Computed values

Si dangling-bond defect of the Si_2O≡Si type near the interface of HfSiO4 on Si(001) (0.7 Å into the Si from interface 1, the upper (001) face of Si against HfSiO4, total charge 0, reaction: Si• + H2 → Si-H + H) was studied in r²SCAN + transition-state theory with a kT/h prefactor (remark: one path at one site in one model; the released atom ends up bonded, not free; the same calculation in HSE06 missed its lab check), where its common logarithm of the forward rate coefficient in s⁻¹, with zero-point correction, at 125 °C equals 6.4 and its common logarithm of the forward rate coefficient in s⁻¹, with zero-point correction, at 400 °C equals 9.3.
Within r²SCAN + transition-state theory with a kT/h prefactor, an N(Ga)2(Al) dangling-bond defect near the interfaces of Si3N4 with the polar faces of Al0.25Ga0.75N (0.8 Å into the Al0.25Ga0.75N from interface 2, the N face, (000-1), of Al0.25Ga0.75N against Si3N4, total charge 0, reaction: N• + H2 → N-H + H) (remark: one path at one site in one model; the released atom ends up bonded, not free; more than one step, with one saddle converged; not checked against measurements) is found to have a common logarithm of the forward rate coefficient in s⁻¹, with zero-point correction, at 125 °C of 9.2, a common logarithm of the forward rate coefficient in s⁻¹, with zero-point correction, at 400 °C of 10.9, a common logarithm of the zero-point-corrected back-reaction rate in s⁻¹ at 125 °C of 4.2 and a common logarithm of the zero-point-corrected back-reaction rate in s⁻¹ at 400 °C of 8.0.
V_O near the a-La2O3/a-SiO2 interface (1.8 Å into the amorphous La2O3 from interface 1, total charge +1, reaction: H in the O vacancy → the vacancy + H on a nearby anion) was studied in HSE06 + transition-state theory with a kT/h prefactor (remark: one path at one site in one model; not checked against measurements), where its common logarithm of the forward rate coefficient in s⁻¹, with zero-point correction, at 125 °C equals -18.5, its common logarithm of the forward rate coefficient in s⁻¹, with zero-point correction, at 400 °C equals -5.5, its common logarithm of the zero-point-corrected back-reaction rate in s⁻¹ at 125 °C equals 9.7 and its common logarithm of the zero-point-corrected back-reaction rate in s⁻¹ at 400 °C equals 11.2.
O vacancy close to the GaN(0001)/Al2O3 interface (1.1 Å into the amorphous Al2O3 from interface 1, the Ga face, (0001), of GaN against Al2O3, total charge 0, reaction: the O vacancy + H2 → 2 H on its cations) was studied in RPBE + transition-state theory with a kT/h prefactor (remark: one path at one site in one model; not checked against measurements), where its common logarithm of the forward rate coefficient in s⁻¹, with zero-point correction, at 125 °C equals 7.5, its common logarithm of the forward rate coefficient in s⁻¹, with zero-point correction, at 400 °C equals 10.0, its common logarithm of the zero-point-corrected back-reaction rate in s⁻¹ at 125 °C equals -5.3 and its common logarithm of the zero-point-corrected back-reaction rate in s⁻¹ at 400 °C equals 2.4.